Crystal; Case; Theory; Remark; Result
a 2-atom Pt cluster on θ-TaN(0001), with a full layer of NH in the places of the next N; lowest flat-lying form; PBEsol; an idealized termination; "minimum Pt–Pt distance within the cluster 2.45 angstrom; d_min(H_surf) 1.81 angstrom; qB(cluster) -0.18 e; net spin magnetization of the cluster by Hirshfeld partitioning 0.0 Bohr magnetons; metal–support adhesion energy of the whole cluster, with the free cluster held in its adsorbed shape (positive if bound) 1.76 eV"
cluster of 3 platinum atoms on the tungsten (110) surface with half a monolayer of oxygen ordered (2×1) in threefold hollow sites; energetically preferred flat adsorption geometry; r2SCAN+rVV10; -; "minimum Pt–Pt distance within the cluster 2.73 angstrom; d_min(W_surf) 2.59 angstrom; qB(cluster) -1.54 e; net spin magnetization of the cluster by Hirshfeld partitioning 0.0 Bohr magnetons; metal–support adhesion energy of the whole cluster, with the free cluster held in its adsorbed shape (positive if bound) 13.15 eV"